[hybrid DFT (HSE06)] YNi4Si (Cmmm), with the a axis shorter than b (remark: not checked against measurements; this method has a lower state, which isn't used): product ρλ of resistivity and mean free path (constant mean free path, along a) = 17.3 ×10⁻¹⁶ Ω m², product ρλ of resistivity and mean free path (constant mean free path, along b) = 9.76 ×10⁻¹⁶ Ω m², product ρλ of resistivity and mean free path (constant mean free path, along c) = 10.9 ×10⁻¹⁶ Ω m², product ρλ of resistivity and mean free path (constant mean free path, averaged over directions) = 11.9 ×10⁻¹⁶ Ω m²
[ωB97M(2)//PBE0-D3(BJ)] gas-phase reaction ZrBr4 → ZrBr3 + Br (remark: not checked against measurements): bond dissociation enthalpy at 298 K = 406.5 kJ/mol